wolframite-type FeVO$_{4}$, (001) surface, 7.1 Å thick film; PBEsol+DMFT (remark: not the ground state); largest screened d-shell local moment in the paramagnetic phase 4.588 μ_B; maximum equal-time d-shell moment 4.632 μ_B
Sr$_{3}$CaN$_{2}$H$_{2}$ (space group R$\bar{3}$m); HSE; excess enthalpy over a mechanical mixture of Fd$\bar{3}$m Sr$_{2}$NH and Fd$\bar{3}$m Ca$_{2}$NH 13.46 meV atom⁻¹
Li$_{2}$CdSiO$_{4}$ (space group Pmn2$_{1}$), antimony incorporated on the silicon sublattice, site fraction 1/4; GGA-PBEsol (remark: doubtful: two programs disagree under PBEsol); substitutional energy 6.2 eV
Hf$_{2}$Zr$_{2}$C$_{3}$ (space group P$\bar{1}$); GGA-PBEsol (remark: doubtful: it relaxed to a cell whose proportions differ from the given one's by over 8%); E$_{f}$ -0.9 eV per atom
IrZn$_{2}$Ge, film with its surfaces parallel to the (0001) planes, thickness ≈ 8 Å, indices referred to the ordered cell; r²SCAN; computed electronic band gap 0.0 eV
Hf3Zr2N5 (space group I4/mmm), B substituting for N (next to 1 Hf and 5 Zr), 1 in 25; MACE-MPA-0 (machine-learned potential); substitutional energy 1.5 eV
KBiSSe (space group R3m), (11-20) surface, 8.3 Å film; r²SCAN+rVV10; computed E$_{g}$ (direct) 2.274 eV
BaLaCuS2Se (space group Cmcm), neutral Cu-on-S antisite, 36-atom cell; HSE; computed widest band gap in the vicinity of the Fermi level 2.169 eV; computed HOMO-LUMO gap 0.000 eV
Zr$_{4}$Fe$_{2}$Pt$_{2}$Sb$_{3}$As (space group C2); HSE; E$_{f}$ -0.8 eV per atom
Sc6PtSe5 (space group C2/m), neutral Se vacancy (site 1 of 3), 36-atom cell; r²SCAN; mean outward NN displacement Δr around the defect -0.005 Å; largest displacement of a host atom 0.044 Å
Ag$_{3}$Al (space group C2/c), (001) surface, 4.7 Å thick film; r²SCAN; DOS within ~0.2 eV of E$_{F}$ 0.401 states/eV per atom
Cr$_{3}$MoFe$_{2}$ (space group Amm2); GGA-PBEsol; atomic volume 12 Å^3/atom
L12 Mn$_{3}$Sb (space group Pm$\bar{3}$m), (111) surface, 6.5 Å thick film; MACE-MPA-0 (machine-learned potential); surface formation energy 1.1 J/m2
Ti$_{3}$CoSi$_{2}$ (space group Pnnm), (100) surface, 12.6 Å thick film; r²SCAN; DOS within ~0.2 eV of E$_{F}$ 0.574 states/eV per atom; near-E$_{F}$ spin polarization 10.36 %; largest single-site spin moment (m$_{max}$) 1.068 μ_B
HgLi2SnTe4 (space group I-42m, tetragonal), lead replacing tin, 1 out of 4; GGA-PBEsol; substitutional energy 0.6 eV
Ag$_{3}$GaAl$_{2}$ (space group Pmmn), (010) surface, 17.5 Å thick film; r²SCAN (remark: doubtful); DOS within ~0.2 eV of E$_{F}$ 0.227 states/eV per atom
Hf$_{6}$PdSb (space group Pm$\bar{3}$); WC; DOS within ~0.4 eV of E$_{F}$ 0.958 states/eV per atom
CaMg$_{5}$Sn$_{6}$, film with its surfaces parallel to the (010) planes, approximately 14 Å in thickness, {110}-oriented with respect to the parent tetragonal axes; r²SCAN (remark: doubtful); DOS within ~0.2 eV of E$_{F}$ 0.412 states/eV per atom
Ti2Co2In (space group P4/mbm), (100) surface, 10.5 Å film; r²SCAN; average nearest-neighbour interatomic distance 2.482 Å; height difference between the highest and lowest nuclei in the film 8.918 Å; shortest interatomic contact 2.352 Å
Na$_{2}$In$_{2}$SiS$_{6}$ (space group Cc), neutral indium antisite on the sodium site (5-fold site), 44-atom cell, chemical potentials of the pure elements; PET-OMat-S+D3(BJ) (machine-learned potential); E$_{f}$ 2.1 eV
FeCo$_{5}$ (space group P4/mmm); PBEsol+DMFT; largest screened d-shell local moment in the paramagnetic phase 1.971 μ_B; maximum equal-time d-shell moment 2.495 μ_B
YTi2Co3 (space group P4/mmm); HSE (remark: doubtful: it includes the strain energy of another functional's geometry); E$_{f}$ -0.1 eV per atom
Ge$_{11}$Si (space group C2), indium incorporated on the silicon sublattice, site fraction 1/4; HSE (remark: doubtful); substitutional energy 0.9 eV
Mg$_{3}$V$_{2}$O$_{8}$ (space group R$\bar{3}$m), (0001) surface, 13.7 Å thick film; LDA+U; conduction band minimum below the vacuum level 5.5 eV